Computed values

compound, symmetry, method, result
Tl2Ra3O5Cl2, I4/mmm, r²SCAN, elastic constant (C11) 111 GPa; elastic constant (C12) 76.3 GPa; elastic constant (C13) 37.1 GPa; elastic constant (C33) 82.4 GPa; elastic constant (C44) 21.4 GPa; elastic constant (C66) 47.2 GPa
triclinic CuSe6F2, #2, r²SCAN+rVV10, elastic constant (C24) -4.6 GPa; elastic constant (C25) 3.0 GPa; elastic constant (C26) 4.3 GPa; elastic constant (C34) -16.4 GPa; elastic constant (C35) -7.9 GPa; elastic constant (C36) 0.1 GPa
lindbergite (MnC2O4·2H2O), -, r²SCAN+U+rVV10, elastic constant (C46) -1.7 GPa
MnSc2VO6, P1, r²SCAN+U, elastic constant (C45) -1.0 GPa; elastic constant (C46) 4.0 GPa; elastic constant (C56) 11.5 GPa
rhombohedral BiScS3, #161, r²SCAN, elastic constant (C11) 100 GPa; elastic constant (C12) 54.3 GPa; elastic constant (C13) 44.5 GPa; elastic constant (C33) 84.0 GPa; elastic constant (C44) 31.6 GPa; elastic constant (C14) -1.4 GPa
rhombohedral Mg2BiS, #166, r²SCAN, elastic constant (C11) 79.6 GPa; elastic constant (C12) 66.1 GPa; elastic constant (C13) 27.5 GPa; elastic constant (C33) 124 GPa; elastic constant (C44) 36.3 GPa; elastic constant (C14) 7.1 GPa
monoclinic MgPd4Zn, #12, r²SCAN, elastic constant (C11) 189 GPa; elastic constant (C12) 135 GPa; elastic constant (C13) 117 GPa; elastic constant (C22) 196 GPa; elastic constant (C23) 100 GPa; elastic constant (C33) 211 GPa
InSb2S4F, C2/m, r²SCAN+rVV10, elastic constant (C44) 19.7 GPa; elastic constant (C55) 19.0 GPa; elastic constant (C66) 34.4 GPa; elastic constant (C15) 13.9 GPa; elastic constant (C25) 11.0 GPa; elastic constant (C35) 4.3 GPa
monoclinic Sr3Ag4In2, #12, r²SCAN, elastic constant (C46) -3.6 GPa
triclinic C26H20O4, #2, r²SCAN+rVV10, elastic constant (C44) 5.5 GPa; elastic constant (C55) 7.9 GPa; elastic constant (C66) 7.4 GPa; elastic constant (C14) -0.1 GPa; elastic constant (C15) -1.3 GPa; elastic constant (C16) 1.5 GPa
orthorhombic CaPtSb, #62, r²SCAN, elastic constant (C44) 50.9 GPa; elastic constant (C55) 41.1 GPa; elastic constant (C66) 31.2 GPa
monoclinic Ba5PdAg2, #15, r²SCAN, elastic constant (C46) -0.7 GPa
tetragonal Ag5SF4, #87, r²SCAN, elastic constant (C11) 106 GPa; elastic constant (C12) 60.9 GPa; elastic constant (C13) 59.6 GPa; elastic constant (C33) 110 GPa; elastic constant (C44) 2.6 GPa; elastic constant (C66) 3.8 GPa
monoclinic Ba5Bi2P, #15, r²SCAN+rVV10, elastic constant (C46) 1.8 GPa
AuGeSb, C2, r²SCAN+rVV10, elastic constant (C11) 62.2 GPa; elastic constant (C12) 44.9 GPa; elastic constant (C13) 58.3 GPa; elastic constant (C22) 192 GPa; elastic constant (C23) 64.5 GPa; elastic constant (C33) 140 GPa
monoclinic Cs3VO3Se, #11, r²SCAN+rVV10, elastic constant (C46) 0.9 GPa
orthorhombic Sr2ScAlO5, #46, r²SCAN, elastic constant (C44) 76.1 GPa; elastic constant (C55) 54.6 GPa; elastic constant (C66) 68.9 GPa
monoclinic Ca3MgAg, #11, r²SCAN, elastic constant (C44) 17.0 GPa; elastic constant (C55) 10.4 GPa; elastic constant (C66) 21.1 GPa; elastic constant (C15) -2.6 GPa; elastic constant (C25) 2.1 GPa; elastic constant (C35) 2.3 GPa
monoclinic MnZr2Se4, #12, r²SCAN, elastic constant (C46) -8.0 GPa
triclinic In2SiS3, #2, r²SCAN+rVV10, elastic constant (C11) 32.8 GPa; elastic constant (C12) 9.9 GPa; elastic constant (C13) 10.9 GPa; elastic constant (C22) 30.3 GPa; elastic constant (C23) 9.9 GPa; elastic constant (C33) 44.2 GPa
Sr(H2PO2)2, C2/c, r²SCAN+rVV10, elastic constant (C44) 30.7 GPa; elastic constant (C55) 8.3 GPa; elastic constant (C66) 16.4 GPa; elastic constant (C15) 1.4 GPa; elastic constant (C25) -5.0 GPa; elastic constant (C35) -0.4 GPa
tetragonal HfTe4, #124, r²SCAN+rVV10, elastic constant (C11) 82.6 GPa; elastic constant (C12) 21.1 GPa; elastic constant (C13) 3.3 GPa; elastic constant (C33) 74.9 GPa; elastic constant (C44) 16.4 GPa; elastic constant (C66) 30.7 GPa
monoclinic ZnInGaTe2S2, #5, r²SCAN+rVV10, elastic constant (C11) 92.6 GPa; elastic constant (C12) 32.5 GPa; elastic constant (C13) 14.2 GPa; elastic constant (C22) 51.9 GPa; elastic constant (C23) 31.5 GPa; elastic constant (C33) 66.4 GPa
CuPdF4, Pc, r²SCAN, elastic constant (C46) 4.0 GPa
triclinic Pb2AuI7, #2, r²SCAN+rVV10, elastic constant (C11) 27.0 GPa; elastic constant (C12) 12.2 GPa; elastic constant (C13) 11.9 GPa; elastic constant (C22) 21.6 GPa; elastic constant (C23) 12.3 GPa; elastic constant (C33) 49.7 GPa
monoclinic Sr2AuZn, #11, r²SCAN, elastic constant (C46) -1.3 GPa
WO3, P21/c, r²SCAN, elastic constant (C46) -0.3 GPa
triclinic C18H8B2N4S4, #2, r²SCAN+rVV10, elastic constant (C24) -14.4 GPa; elastic constant (C25) -2.9 GPa; elastic constant (C26) 2.2 GPa; elastic constant (C34) -1.9 GPa; elastic constant (C35) 1.0 GPa; elastic constant (C36) 1.1 GPa
tetragonal Zr6RuPt, #139, r²SCAN, elastic constant (C11) 184 GPa; elastic constant (C12) 105 GPa; elastic constant (C13) 93.8 GPa; elastic constant (C33) 150 GPa; elastic constant (C44) 63.9 GPa; elastic constant (C66) 30.4 GPa
YAuO3, P21/m, r²SCAN, elastic constant (C11) 191 GPa; elastic constant (C12) 78.0 GPa; elastic constant (C13) 95.9 GPa; elastic constant (C22) 299 GPa; elastic constant (C23) 90.6 GPa; elastic constant (C33) 302 GPa
C6H12N6O10Zn, P-1, r²SCAN+rVV10, elastic constant (C44) 18.9 GPa; elastic constant (C55) 21.1 GPa; elastic constant (C66) 12.0 GPa; elastic constant (C14) -1.3 GPa; elastic constant (C15) 9.1 GPa; elastic constant (C16) -1.3 GPa
monoclinic CsOH·3H2O, #14, r²SCAN+rVV10, elastic constant (C46) 1.3 GPa